Computed values

r2SCAN (VASP, on a learned potential's structure, cutoff ev: 450, grain ang: 15, mesh ang: 45, relaxed ang: 10, semicore: True) gives a (10-11) grain boundary in Ru with O in hole 2 and O for its tight atom a segregation energy per defect of -1.83 eV and an EGB of -3.85 J m-2.